DFT results

Formula, Space group, System, Theory, Result
La2Co2ZnCd, "P-3m1, trigonal", cell parameters taken from La2Pd2ZnCd, DFT-r2SCAN, density of states within about 0.4 eV of the Fermi level 1.171 states/eV per atom; spin polarisation near the Fermi level -39.28 %; largest spin moment on one atom 1.708 μB
BaSrAg2PSb, Imm2, -, optPBE-vdW, density of states within about 0.4 eV of the Fermi level 0.143 states/eV per atom
W3GaC2, "P6_3/mmc, hexagonal", "biaxial ε_∥ = -2.4%, (0001) plane", DFT-r2SCAN, "density of states within about 0.4 eV of the Fermi level 0.627 states/eV per atom; energy relative to the unstrained cell 19.11 meV/atom; mean in-plane stress, positive in tension -9.498 GPa"
Ta2Re2S3Te5, P3m1, -, rVV10, density of states within about 0.4 eV of the Fermi level 0.763 states/eV per atom